Simulation summary

Task: estimate the PET-OMAD-S (machine-learned potential) result for rhombohedral ordered Ca₀.₂Sr₀.₈ [R-3m].
Answer: bulk modulus B0 13 GPa

Task: estimate the PET-OMat-S (machine-learned potential) result for tetragonal NaLaVO₄ [P4/nmm] (remark: not the ground state).
Answer: bulk modulus B0 108 GPa

Task: estimate the GFN1-xTB (tight binding) result for Ga2Al2BAs5 [R3m].
Answer: bulk modulus B0 74 GPa

Q: What does EAM (force field) give for orthorhombic TiAlAg₂ [Cmcm] (remark: doubtful: it relaxed to a cell whose proportions differ from the given one's by over 8%)?
A: The bulk modulus B0 is 102 GPa.

Q: What does GGA-PBEsol give for tetragonal NaMg₂InSe₄ [I-42m]?
A: The bulk modulus B0 is 39 GPa.

Q: What does MACE-MPA-0 (machine-learned potential) give for Sr2IrAuC [P4/mmm]?
A: The bulk modulus B0 is 62 GPa.

Task: estimate the SevenNet-l3i5 (machine-learned potential) result for monoclinic TlPF₄ [C2].
Answer: bulk modulus B0 8 GPa

Q: What does r²SCAN give for MgZnSn2Se3Te [Cm]?
A: The bulk modulus B0 is 29 GPa.

Q: What does MACE-MPA-0 (machine-learned potential) give for Sr6Ag3Al2Sn [C2]?
A: The bulk modulus B0 is 24 GPa.

Q: What does GGA-PBEsol give for trigonal Pt₉MgAl₂ [P-3m1]?
A: The bulk modulus B0 is 239 GPa.

Task: estimate the GGA-PBEsol result for tetragonal Cs₄GaBr₅ [I4].
Answer: bulk modulus B0 12 GPa

Task: estimate the PET-OMAD-S (machine-learned potential) result for rhombohedral In₃Ga₂B₂As₇ [R3m].
Answer: bulk modulus B0 66 GPa

Q: What does r²SCAN give for HfCuGaAl [Pmmm]?
A: The bulk modulus B0 is 128 GPa.

Task: estimate the HISS result for Mg2Sc6C [Fm-3m].
Answer: bulk modulus B0 65 GPa

Task: estimate the LDA result for tetragonal Cs₂CdCl₃I [I4mm].
Answer: bulk modulus B0 22 GPa

Task: estimate the GGA-PBEsol result for trigonal ordered Ba₀.₅Ca₀.₅ZnIn [P-3m1].
Answer: bulk modulus B0 42 GPa

Q: What does HSE give for tetragonal CaLiSb [I4/mmm]?
A: The bulk modulus B0 is 36 GPa.

Task: estimate the PET-OMat-S (machine-learned potential) result for tetragonal W₂Co₆Al₃Cu [I4mm].
Answer: bulk modulus B0 202 GPa

Q: What does GGA-PBEsol give for hexagonal Hf₂GaC [P6₃/mmc]?
A: The bulk modulus B0 is 150 GPa.

Q: What does SevenNet-0 (machine-learned potential) give for rhombohedral LiFe₂IO₆ [R3]?
A: The bulk modulus B0 is 62 GPa.

Q: What does GGA-PBEsol give for tetragonal PdAl₅ [I4/mcm]?
A: The bulk modulus B0 is 100 GPa.

Q: What does HSE give for HfPtZn2 [F-43m]?
A: The bulk modulus B0 is 148 GPa.

Q: What does GGA-PBEsol give for cubic W₆RhNi [Pm-3]?
A: The bulk modulus B0 is 307 GPa.

Q: What does PET-OMat-S (machine-learned potential) give for cubic NiRhAl₂ [Fm-3m]?
A: The bulk modulus B0 is 171 GPa.